{"formula": "LaSc3Zn4", "sg": "P4/mmm", "case": "Ta(Sc) defect (site 2 of 3), 1 in 12", "xc": "r2SCAN", "mean density of states in a window of roughly ±0.4 eV centred on EF [states/eV per atom]": 0.815}
{"formula": "Hf3Al2", "sg": "P42/mnm", "xc": "HSE06", "calculated band-gap energy [eV]": 0.00}
{"formula": "Pd8InAl2", "sg": "C2/m", "case": "(100) slab, 19.3 Å film", "xc": "r2SCAN+D3(BJ)", "work function [eV]": 4.50}
{"formula": "Zr2PdZn2", "sg": "P4/mbm", "case": "neutral Zn(Pd) defect, 30-atom cell", "xc": "HSE06", "mean density of states in a window of roughly ±0.4 eV centred on EF [states/eV per atom]": 0.537}
{"formula": "Ca5Ag", "sg": "C2/m", "case": "(010) slab, 7.7 Å film", "xc": "HSE06", "remark": "doubtful: it includes the strain energy of another functional's geometry", "surface formation energy [J/m²]": 0.54}
{"formula": "PdAg8", "sg": "I4/mmm", "case": "(110) slab, 12.1 Å film", "xc": "LDA", "remark": "doubtful: it includes the strain energy of another functional's geometry", "surface formation energy [J/m²]": 1.43}
{"formula": "Mn2Ta2O7", "sg": "C2/m", "case": "(110) slab, 10.5 Å film", "xc": "PBEsol", "remark": "not the ground state", "valence band maximum below the vacuum level [eV]": 5.39}
{"formula": "Ca3Zn2Ge4", "sg": "C2/m", "case": "(010) slab, 4.2 Å film", "xc": "r2SCAN", "work function [eV]": 3.20}
{"formula": "ZrTiSe4", "sg": "P2/m", "xc": "SCAN+rVV10", "remark": "doubtful: the average over energy may be far from the value at the Fermi level itself, and can even change the other way", "mean density of states in a window of roughly ±0.4 eV centred on EF [states/eV per atom]": 0.177}
{"formula": "Nb6PtGe", "sg": "Pm-3", "case": "neutral Ge vacancy, 32-atom cell, from the pure elements", "xc": "r2SCAN+SOC", "defect formation energy [eV]": 3.72}
{"formula": "strontium orthogermanate", "sg": "Fddd", "xc": "r2SCAN", "heat of formation [eV per atom]": -2.73}
{"formula": "chromium dinitride", "sg": "P-6m2", "case": "(11-20) slab, 6.7 Å film", "xc": "r2SCAN", "remark": "doubtful", "surface formation energy [J/m²]": 2.47}
{"formula": "ThOsSi3", "sg": "I4mm", "case": "Ge substituting for Si (5-fold site), 6.67% Ge", "xc": "HSE06", "mean density of states in a window of roughly ±0.4 eV centred on EF [states/eV per atom]": 0.271}
{"formula": "Mg6SSe5", "sg": "P31m", "xc": "PBEsol", "bulk modulus K [GPa]": 50}
{"formula": "ScBiO3", "sg": "P21/c", "case": "(001) slab, 11.3 Å film", "xc": "HSE06", "avg. NN distance rNN [Å]": 2.069, "film thickness t from the outermost nuclear positions [Å]": 9.917, "shortest interatomic contact [Å]": 1.967}
{"formula": "CaScZn4", "sg": "F-43m", "case": "Lu(Sc) defect, 1 in 4", "xc": "rMS-RPBEl", "mean density of states in a window of roughly ±0.4 eV centred on EF [states/eV per atom]": 0.523}
{"formula": "PtSbAs", "sg": "P213", "xc": "r2SCAN", "median of the energy distribution of optical transitions [eV]": 2.415}
{"formula": "Hf4ZnInC2", "sg": "P-6m2", "xc": "rev-vdW-DF2", "mean density of states in a window of roughly ±0.4 eV centred on EF [states/eV per atom]": 0.486}
{"formula": "barium metatitanate", "sg": "P21/m", "case": "(001) slab, 6.3 Å film", "xc": "HSE06", "avg. NN distance rNN [Å]": 1.975, "film thickness t from the outermost nuclear positions [Å]": 4.137, "shortest interatomic contact [Å]": 1.715}
{"formula": "Ta5W4Al", "sg": "P4/mmm", "case": "(101) slab, 9.6 Å film", "xc": "HSE06", "mean density of states in a window of roughly ±0.2 eV centred on EF [states/eV per atom]": 0.519}
{"formula": "Mo5Al3", "sg": "I4/mcm", "case": "(001) slab, 8.8 Å film", "xc": "r2SCAN", "mean density of states in a window of roughly ±0.2 eV centred on EF [states/eV per atom]": 0.637}
{"formula": "Nb2Cr3Co", "sg": "R-3m", "case": "neutral Co(Nb) defect, 24-atom cell, from the pure elements", "xc": "r2SCAN", "remark": "doubtful", "defect formation energy [eV]": 0.13}
{"formula": "Ni2AuIn2", "sg": "P4/mbm", "xc": "r2SCAN", "heat of formation [eV per atom]": -0.13}
{"formula": "SrGeSe3", "sg": "C2/m", "case": "(001) slab, 14.1 Å film", "xc": "r2SCAN", "EA [eV]": 3.42}